At the r2SCAN meta-GGA level, TiFeCoGe (space group F-43m, no. 216) shows a unscreened plasma energy of free electrons of 3.61 eV, a lowest plasmon of 20.64 eV, a sunlight absorbed by an opaque piece of 50 %, a daylight through a 10 nm film of 20 % and a mean interband ε2 from 800 to 2500 nm of 16.
According to r2SCAN meta-GGA, Co<sub>3</sub>Ni (space group Pmmn, no. 59) has a unscreened plasma energy of free electrons of 6.43 eV, a least unscreened plasma energy over polarisations of 6.32 eV, a plasmonic quality −ε1/ε2 at 633 nm of 0.25, a sunlight absorbed by an opaque piece of 31 %, a daylight through a 10 nm film of 12 % and a width of hyperbolic range of 0.00 eV.
At the r2SCAN meta-GGA level, Pd3Pt4In2 (space group C2/m) shows a unscreened plasma energy of free electrons of 4.70 eV, a least unscreened plasma energy over polarisations of 4.27 eV, a plasmonic quality −ε1/ε2 at 633 nm of 0.50, a sunlight absorbed by an opaque piece of 33 %, a daylight through a 10 nm film of 22 % and a width of hyperbolic range of 0.00 eV.
According to r2SCAN meta-GGA, Ca<sub>6</sub>CuAg<sub>5</sub> (space group Cmmm, no. 65) has a unscreened plasma energy of free electrons of 6.25 eV, a lowest plasmon of 10.25 eV, a plasmonic quality −ε1/ε2 at 633 nm of 1.1, a sunlight absorbed by an opaque piece of 29 %, a daylight through a 10 nm film of 51 % and a width of hyperbolic range of 0.00 eV.
According to r2SCAN meta-GGA, Fe<sub>3</sub>Co (space group I4/mmm, no. 139) has a unscreened plasma energy of free electrons of 5.90 eV, a lowest plasmon of 7.05 eV, a plasmonic quality −ε1/ε2 at 633 nm of 0.13, a sunlight absorbed by an opaque piece of 38 %, a daylight through a 10 nm film of 23 % and a width of hyperbolic range of 0.00 eV.
According to r2SCAN meta-GGA, Ir<sub>2</sub>NiGe (space group Fmmm, no. 69) has a unscreened plasma energy of free electrons of 2.29 eV, a least unscreened plasma energy over polarisations of 1.91 eV, a plasmonic quality −ε1/ε2 at 633 nm of 0.12, a sunlight absorbed by an opaque piece of 38 %, a daylight through a 10 nm film of 17 % and a width of hyperbolic range of 0.00 eV.
At the r2SCAN meta-GGA level, ZrRuGa (space group P-62m, no. 189) shows a unscreened plasma energy of free electrons of 3.47 eV, a least unscreened plasma energy over polarisations of 3.24 eV, a lowest plasmon of 16.79 eV, a sunlight absorbed by an opaque piece of 46 %, a daylight through a 10 nm film of 21 % and a width of hyperbolic range of 0.00 eV.
According to r2SCAN meta-GGA, Zr<sub>3</sub>InN (space group Cmcm, no. 63) has a unscreened plasma energy of free electrons of 3.56 eV, a least unscreened plasma energy over polarisations of 2.06 eV, a lowest plasmon of 15.13 eV, a sunlight absorbed by an opaque piece of 48 %, a daylight through a 10 nm film of 26 % and a width of hyperbolic range of 0.00 eV.
At the r2SCAN meta-GGA level, MoNiAu<sub>2</sub> (space group P4mm, no. 99) shows a unscreened plasma energy of free electrons of 5.13 eV, a least unscreened plasma energy over polarisations of 4.29 eV, a lowest plasmon of 23.74 eV, a plasmonic quality −ε1/ε2 at 633 nm of 0.40, a sunlight absorbed by an opaque piece of 33 % and a daylight through a 10 nm film of 20 %.
At the r2SCAN meta-GGA level, ordered Zr<sub>2</sub>Ga<sub>2.5</sub>Al<sub>0.5</sub> (space group P4/m, no. 83) shows a unscreened plasma energy of free electrons of 3.67 eV, a least unscreened plasma energy over polarisations of 3.13 eV, a lowest plasmon of 16.01 eV, a sunlight absorbed by an opaque piece of 44 %, a daylight through a 10 nm film of 21 % and a width of hyperbolic range of 0.00 eV.
According to r2SCAN meta-GGA, LaMg<sub>2</sub>Ni<sub>3</sub> (space group P6/mmm, no. 191) has a unscreened plasma energy of free electrons of 4.22 eV, a least unscreened plasma energy over polarisations of 3.51 eV, a lowest plasmon of 9.21 eV, a sunlight absorbed by an opaque piece of 45 %, a daylight through a 10 nm film of 28 % and a width of hyperbolic range of 0.00 eV.
At the r2SCAN meta-GGA level, TaNb<sub>14</sub>Al (space group P4/mmm, no. 123) shows a unscreened plasma energy of free electrons of 5.70 eV, a lowest plasmon of 20.98 eV, a plasmonic quality −ε1/ε2 at 633 nm of 0.59, a sunlight absorbed by an opaque piece of 31 %, a daylight through a 10 nm film of 25 % and a width of hyperbolic range of 0.00 eV.
According to r2SCAN meta-GGA, ordered Ni<sub>3</sub>As<sub>0.5</sub>P<sub>0.5</sub> (space group Amm2, no. 38) has a unscreened plasma energy of free electrons of 4.04 eV, a least unscreened plasma energy over polarisations of 3.42 eV, a lowest plasmon of 19.47 eV, a plasmonic quality −ε1/ε2 at 633 nm of 0.15, a sunlight absorbed by an opaque piece of 41 % and a daylight through a 10 nm film of 30 %.
At the r2SCAN meta-GGA level, CaGa (space group Pnma, no. 62) shows a unscreened plasma energy of free electrons of 2.82 eV, a least unscreened plasma energy over polarisations of 2.69 eV, a lowest plasmon of 11.97 eV, a plasmonic quality −ε1/ε2 at 633 nm of 0.28, a sunlight absorbed by an opaque piece of 46 % and a daylight through a 10 nm film of 37 %.
According to r2SCAN meta-GGA, CaYZn2 (space group P4/mmm) has a unscreened plasma energy of free electrons of 4.17 eV, a least unscreened plasma energy over polarisations of 3.57 eV, a lowest plasmon of 12.33 eV, a sunlight absorbed by an opaque piece of 41 %, a daylight through a 10 nm film of 33 % and a width of hyperbolic range of 0.00 eV.
At the r2SCAN meta-GGA level, Co<sub>4</sub>Ni<sub>5</sub> (space group I4/mmm, no. 139) shows a unscreened plasma energy of free electrons of 6.68 eV, a lowest plasmon of 11.92 eV, a plasmonic quality −ε1/ε2 at 633 nm of 0.56, a sunlight absorbed by an opaque piece of 27 %, a daylight through a 10 nm film of 19 % and a width of hyperbolic range of 0.00 eV.
At the r2SCAN meta-GGA level, CaLaAgSi<sub>3</sub> (space group Fmmm, no. 69) shows a unscreened plasma energy of free electrons of 3.04 eV, a least unscreened plasma energy over polarisations of 2.21 eV, a lowest plasmon of 13.46 eV, a sunlight absorbed by an opaque piece of 54 %, a daylight through a 10 nm film of 27 % and a width of hyperbolic range of 0.00 eV.
According to r2SCAN meta-GGA, CaLaPdGa (space group Amm2, no. 38) has a unscreened plasma energy of free electrons of 3.36 eV, a least unscreened plasma energy over polarisations of 2.88 eV, a lowest plasmon of 11.57 eV, a plasmonic quality −ε1/ε2 at 633 nm of 0.35, a sunlight absorbed by an opaque piece of 39 % and a daylight through a 10 nm film of 33 %.
According to r2SCAN meta-GGA, CrFe<sub>7</sub> (space group I4/mmm, no. 139) has a unscreened plasma energy of free electrons of 4.17 eV, a least unscreened plasma energy over polarisations of 3.39 eV, a lowest plasmon of 9.10 eV, a plasmonic quality −ε1/ε2 at 633 nm of 0.12, a sunlight absorbed by an opaque piece of 37 % and a daylight through a 10 nm film of 17 %.
According to r2SCAN meta-GGA, Pd<sub>8</sub>ZnIn<sub>2</sub> (space group C2/m, no. 12) has a unscreened plasma energy of free electrons of 4.81 eV, a least unscreened plasma energy over polarisations of 4.25 eV, a plasmonic quality −ε1/ε2 at 633 nm of 0.41, a sunlight absorbed by an opaque piece of 35 %, a daylight through a 10 nm film of 27 % and a width of hyperbolic range of 0.00 eV.
According to r2SCAN meta-GGA, Sr<sub>2</sub>CaCu<sub>2</sub> (space group P4/mbm, no. 127) has a unscreened plasma energy of free electrons of 2.76 eV, a lowest plasmon of 7.01 eV, a plasmonic quality −ε1/ε2 at 633 nm of 1.1, a sunlight absorbed by an opaque piece of 34 %, a daylight through a 10 nm film of 46 % and a width of hyperbolic range of 0.00 eV.
At the r2SCAN meta-GGA level, ordered CaTa<sub>0.5</sub>Nb<sub>0.5</sub>N<sub>2</sub> (space group P2/m, no. 10) shows a unscreened plasma energy of free electrons of 4.83 eV, a least unscreened plasma energy over polarisations of 3.59 eV, a lowest plasmon of 1.85 eV, a width of clear window above plasmon of 0.00 eV, a sunlight absorbed by an opaque piece of 54 % and a daylight through a 10 nm film of 59 %.
According to r2SCAN meta-GGA, Y<sub>6</sub>BS<sub>5</sub> (space group C2/m, no. 12) has a unscreened plasma energy of free electrons of 4.48 eV, a least unscreened plasma energy over polarisations of 4.36 eV, a plasmonic quality −ε1/ε2 at 633 nm of 0.06, a sunlight absorbed by an opaque piece of 53 %, a daylight through a 10 nm film of 64 % and a mean interband ε2 from 800 to 2500 nm of 5.4.
According to r2SCAN meta-GGA, Sc<sub>3</sub>Hf<sub>3</sub>NbN<sub>8</sub> (space group R-3m, no. 166) has a unscreened plasma energy of free electrons of 4.65 eV, a lowest plasmon of 1.73 eV, a width of clear window above plasmon of 0.69 eV, a sunlight absorbed by an opaque piece of 55 %, a daylight through a 10 nm film of 84 % and a width of hyperbolic range of 0.00 eV.